First-principles data

Task: estimate the Boltzmann equation in PET-MAD, on a structure that the potential relaxed and DFT didn't result for Ba1 La1 S4 Sc2 Se2 Tl1 [Cc] (temperature: 300).
Answer: fractional contribution of the wave-like channel to κph at T = 300 K from the BTE using a machine-learning potential (MLP) 52.66 %, four-phonon scattering rate normalized to the total rate for heat-carrying phonons at 300 K (BTE with MLP force constants) 11.4 %, phonon mean free path at which the normalized cumulative κL reaches 0.5 (BTE with an MLFF, T = 300 K) 4.3 nm, MLIP lattice thermal conductivity in the a direction at 300 K from the phonon BTE 0.57 W/m-K, κL along b at 300 K (BTE, MLIP) 0.37 W/m-K and c-axis lattice thermal conductivity at 300 K from the Boltzmann transport equation with a machine-learned potential 0.53 W/m-K

Task: estimate the Boltzmann equation in PET-MAD, on a structure that the potential relaxed and DFT didn't result for Ba2 Bi2 Ca1 [Cmc21] (temperature: 300).
Answer: fractional contribution of the wave-like channel to κph at T = 300 K from the BTE using a machine-learning potential (MLP) 6.43 %, four-phonon scattering rate normalized to the total rate for heat-carrying phonons at 300 K (BTE with MLP force constants) 9.3 %, phonon mean free path at which the normalized cumulative κL reaches 0.5 (BTE with an MLFF, T = 300 K) 19.1 nm, MLIP lattice thermal conductivity in the a direction at 300 K from the phonon BTE 1.26 W/m-K, κL along b at 300 K (BTE, MLIP) 0.84 W/m-K and c-axis lattice thermal conductivity at 300 K from the Boltzmann transport equation with a machine-learned potential 0.93 W/m-K

Q: What does Boltzmann equation in PET-MAD, on a structure that the potential relaxed and DFT didn't give for Ag1 Au1 La2 O6 [Pma2] (temperature: 300)?
A: The fractional contribution of the wave-like channel to κph at T = 300 K from the BTE using a machine-learning potential (MLP) is 3.57 %, the four-phonon scattering rate normalized to the total rate for heat-carrying phonons at 300 K (BTE with MLP force constants) is 3.4 %, the phonon mean free path at which the normalized cumulative κL reaches 0.5 (BTE with an MLFF, T = 300 K) is 70.7 nm, the MLIP lattice thermal conductivity in the a direction at 300 K from the phonon BTE is 9.81 W/m-K, the κL along b at 300 K (BTE, MLIP) is 6.31 W/m-K and the c-axis lattice thermal conductivity at 300 K from the Boltzmann transport equation with a machine-learned potential is 6.29 W/m-K.

Q: What does Boltzmann equation in PET-MAD, on a structure that the potential relaxed and DFT didn't give for MgGeN2 [I-42d] (temperature: 300)?
A: The fractional contribution of the wave-like channel to κph at T = 300 K from the BTE using a machine-learning potential (MLP) is 0.59 %, the four-phonon scattering rate normalized to the total rate for heat-carrying phonons at 300 K (BTE with MLP force constants) is 1.5 %, the phonon mean free path at which the normalized cumulative κL reaches 0.5 (BTE with an MLFF, T = 300 K) is 160.9 nm, the MLIP lattice thermal conductivity in the a direction at 300 K from the phonon BTE is 61.45 W/m-K, the κL along b at 300 K (BTE, MLIP) is 61.45 W/m-K and the c-axis lattice thermal conductivity at 300 K from the Boltzmann transport equation with a machine-learned potential is 64.44 W/m-K.

Q: What does Boltzmann equation in PET-MAD, on a structure that the potential relaxed and DFT didn't give for Be3 Hg1 Te4 [P-4m2] (temperature: 300)?
A: The fractional contribution of the wave-like channel to κph at T = 300 K from the BTE using a machine-learning potential (MLP) is 1.70 %, the four-phonon scattering rate normalized to the total rate for heat-carrying phonons at 300 K (BTE with MLP force constants) is 10.5 %, the phonon mean free path at which the normalized cumulative κL reaches 0.5 (BTE with an MLFF, T = 300 K) is 31.4 nm, the MLIP lattice thermal conductivity in the a direction at 300 K from the phonon BTE is 5.97 W/m-K, the κL along b at 300 K (BTE, MLIP) is 5.97 W/m-K and the c-axis lattice thermal conductivity at 300 K from the Boltzmann transport equation with a machine-learned potential is 2.08 W/m-K.

Task: estimate the Boltzmann equation in PET-MAD, on a structure that the potential relaxed and DFT didn't result for Al1 Nb1 O3 [Pca21] (temperature: 300).
Answer: fractional contribution of the wave-like channel to κph at T = 300 K from the BTE using a machine-learning potential (MLP) 1.18 %, four-phonon scattering rate normalized to the total rate for heat-carrying phonons at 300 K (BTE with MLP force constants) 1.9 %, phonon mean free path at which the normalized cumulative κL reaches 0.5 (BTE with an MLFF, T = 300 K) 63.5 nm, MLIP lattice thermal conductivity in the a direction at 300 K from the phonon BTE 42.60 W/m-K, κL along b at 300 K (BTE, MLIP) 7.31 W/m-K and c-axis lattice thermal conductivity at 300 K from the Boltzmann transport equation with a machine-learned potential 52.62 W/m-K

Q: What does Boltzmann equation in PET-OMat, on a structure that the potential relaxed and DFT didn't give for C1 Gd1 N2 O2 Y1 [P3m1] (temperature: 300)?
A: The fractional contribution of the wave-like channel to κph at T = 300 K from the BTE using a machine-learning potential (MLP) is 3.33 %, the four-phonon scattering rate normalized to the total rate for heat-carrying phonons at 300 K (BTE with MLP force constants) is 12.2 %, the phonon mean free path at which the normalized cumulative κL reaches 0.5 (BTE with an MLFF, T = 300 K) is 20.6 nm, the MLIP lattice thermal conductivity in the a direction at 300 K from the phonon BTE is 6.30 W/m-K, the κL along b at 300 K (BTE, MLIP) is 6.30 W/m-K and the c-axis lattice thermal conductivity at 300 K from the Boltzmann transport equation with a machine-learned potential is 3.96 W/m-K.

Task: estimate the Boltzmann equation in PET-OMat, on a structure that the potential relaxed and DFT didn't result for TaVO4 [I41md] (temperature: 300, grain: 50).
Answer: fractional contribution of the wave-like channel to κph at T = 300 K from the BTE using a machine-learning potential (MLP) 5.63 %, four-phonon scattering rate normalized to the total rate for heat-carrying phonons at 300 K (BTE with MLP force constants) 6.6 %, phonon mean free path at which the normalized cumulative κL reaches 0.5 (BTE with an MLFF, T = 300 K) 34.0 nm, MLIP lattice thermal conductivity in the a direction at 300 K from the phonon BTE 8.20 W/m-K, κL along b at 300 K (BTE, MLIP) 8.20 W/m-K and c-axis lattice thermal conductivity at 300 K from the Boltzmann transport equation with a machine-learned potential 9.85 W/m-K

Task: estimate the Boltzmann equation in PET-MAD, on a structure that the potential relaxed and DFT didn't result for Ni2 Sb2 Sc1 Y1 [P-4m2] (temperature: 300).
Answer: fractional contribution of the wave-like channel to κph at T = 300 K from the BTE using a machine-learning potential (MLP) 1.60 %, four-phonon scattering rate normalized to the total rate for heat-carrying phonons at 300 K (BTE with MLP force constants) 6.5 %, phonon mean free path at which the normalized cumulative κL reaches 0.5 (BTE with an MLFF, T = 300 K) 22.6 nm, MLIP lattice thermal conductivity in the a direction at 300 K from the phonon BTE 7.38 W/m-K, κL along b at 300 K (BTE, MLIP) 7.38 W/m-K and c-axis lattice thermal conductivity at 300 K from the Boltzmann transport equation with a machine-learned potential 6.28 W/m-K

Q: What does Boltzmann equation in PET-MAD, on a structure that the potential relaxed and DFT didn't give for Ca1 K1 O4 V1 [P21/c] (temperature: 300)?
A: The fractional contribution of the wave-like channel to κph at T = 300 K from the BTE using a machine-learning potential (MLP) is 37.30 %, the four-phonon scattering rate normalized to the total rate for heat-carrying phonons at 300 K (BTE with MLP force constants) is 15.7 %, the phonon mean free path at which the normalized cumulative κL reaches 0.5 (BTE with an MLFF, T = 300 K) is 4.6 nm, the MLIP lattice thermal conductivity in the a direction at 300 K from the phonon BTE is 1.24 W/m-K, the κL along b at 300 K (BTE, MLIP) is 0.94 W/m-K and the c-axis lattice thermal conductivity at 300 K from the Boltzmann transport equation with a machine-learned potential is 0.92 W/m-K.

Q: What does Boltzmann equation in PET-MAD, on a structure that the potential relaxed and DFT didn't give for Cd1 Hg1 Mg2 S4 [R3m] (temperature: 300)?
A: The fractional contribution of the wave-like channel to κph at T = 300 K from the BTE using a machine-learning potential (MLP) is 3.85 %, the four-phonon scattering rate normalized to the total rate for heat-carrying phonons at 300 K (BTE with MLP force constants) is 17.3 %, the phonon mean free path at which the normalized cumulative κL reaches 0.5 (BTE with an MLFF, T = 300 K) is 13.2 nm, the MLIP lattice thermal conductivity in the a direction at 300 K from the phonon BTE is 4.84 W/m-K, the κL along b at 300 K (BTE, MLIP) is 4.84 W/m-K and the c-axis lattice thermal conductivity at 300 K from the Boltzmann transport equation with a machine-learned potential is 0.83 W/m-K.

Task: estimate the Boltzmann equation in PET-MAD, on a structure that the potential relaxed and DFT didn't result for TiSiO4 [I41/amd] (temperature: 300).
Answer: fractional contribution of the wave-like channel to κph at T = 300 K from the BTE using a machine-learning potential (MLP) 7.77 %, four-phonon scattering rate normalized to the total rate for heat-carrying phonons at 300 K (BTE with MLP force constants) 7.5 %, phonon mean free path at which the normalized cumulative κL reaches 0.5 (BTE with an MLFF, T = 300 K) 12.1 nm, MLIP lattice thermal conductivity in the a direction at 300 K from the phonon BTE 10.28 W/m-K, κL along b at 300 K (BTE, MLIP) 10.28 W/m-K and c-axis lattice thermal conductivity at 300 K from the Boltzmann transport equation with a machine-learned potential 10.16 W/m-K

Q: What does Boltzmann equation in PET-MAD, on a structure that the potential relaxed and DFT didn't give for ordered Sn0.5Ge0.25Si0.25 [I-42d] (temperature: 300)?
A: The fractional contribution of the wave-like channel to κph at T = 300 K from the BTE using a machine-learning potential (MLP) is 0.46 %, the four-phonon scattering rate normalized to the total rate for heat-carrying phonons at 300 K (BTE with MLP force constants) is 24.2 %, the phonon mean free path at which the normalized cumulative κL reaches 0.5 (BTE with an MLFF, T = 300 K) is 901.5 nm, the MLIP lattice thermal conductivity in the a direction at 300 K from the phonon BTE is 34.67 W/m-K, the κL along b at 300 K (BTE, MLIP) is 34.67 W/m-K and the c-axis lattice thermal conductivity at 300 K from the Boltzmann transport equation with a machine-learned potential is 32.64 W/m-K.

Task: estimate the Boltzmann equation in PET-MAD, on a structure that the potential relaxed and DFT didn't result for Cu3TaTe4 (copper tantalum telluride) [P-43m] (temperature: 300).
Answer: fractional contribution of the wave-like channel to κph at T = 300 K from the BTE using a machine-learning potential (MLP) 1.03 %, four-phonon scattering rate normalized to the total rate for heat-carrying phonons at 300 K (BTE with MLP force constants) 17.0 %, phonon mean free path at which the normalized cumulative κL reaches 0.5 (BTE with an MLFF, T = 300 K) 122.0 nm, MLIP lattice thermal conductivity in the a direction at 300 K from the phonon BTE 5.75 W/m-K, κL along b at 300 K (BTE, MLIP) 5.75 W/m-K and c-axis lattice thermal conductivity at 300 K from the Boltzmann transport equation with a machine-learned potential 5.75 W/m-K

Task: estimate the Boltzmann equation in PET-MAD, on a structure that the potential relaxed and DFT didn't result for Mg1 O6 W2 [P42/mnm] (temperature: 300, grain: 50).
Answer: fractional contribution of the wave-like channel to κph at T = 300 K from the BTE using a machine-learning potential (MLP) 3.70 %, four-phonon scattering rate normalized to the total rate for heat-carrying phonons at 300 K (BTE with MLP force constants) 5.8 %, phonon mean free path at which the normalized cumulative κL reaches 0.5 (BTE with an MLFF, T = 300 K) 39.7 nm, MLIP lattice thermal conductivity in the a direction at 300 K from the phonon BTE 10.41 W/m-K, κL along b at 300 K (BTE, MLIP) 10.41 W/m-K and c-axis lattice thermal conductivity at 300 K from the Boltzmann transport equation with a machine-learned potential 8.75 W/m-K

Q: What does Boltzmann equation in PET-MAD, on a structure that the potential relaxed and DFT didn't give for Ga1 Sb9 Sr11 [Iba2] (temperature: 300)?
A: The fractional contribution of the wave-like channel to κph at T = 300 K from the BTE using a machine-learning potential (MLP) is 42.61 %, the four-phonon scattering rate normalized to the total rate for heat-carrying phonons at 300 K (BTE with MLP force constants) is 10.2 %, the phonon mean free path at which the normalized cumulative κL reaches 0.5 (BTE with an MLFF, T = 300 K) is 16.5 nm, the MLIP lattice thermal conductivity in the a direction at 300 K from the phonon BTE is 0.51 W/m-K, the κL along b at 300 K (BTE, MLIP) is 0.48 W/m-K and the c-axis lattice thermal conductivity at 300 K from the Boltzmann transport equation with a machine-learned potential is 0.53 W/m-K.